Simulation summary

a-InGaZnO4, In atom (neighbours O at 2.09, 2.09, 2.14 and 2.30 Å; H at 1.84 Å; nearest metal Ga at 3.14 Å; 1.84 Å from the defect) at an O vacancy holding one H (charge -1; as H on metal; the missing O was bonded to 1 In, 2 Ga and 1 Zn; nearest metals Ga at 2.0 Å, Zn at 2.0 Å, Ga at 2.2 Å, In at 2.4 Å and Zn at 3.3 Å) by LAK on r2SCAN geometries (remark: such values missed their lab check, which had only other elements; a learned potential made the glass; it may ionize in a larger cell; metals trap two of the electrons, and in HSE06 such forms are almost never as stable as charge +1) → quadrupole coupling C_Q of ¹¹⁵In -166 MHz, field-gradient asymmetry η 0.77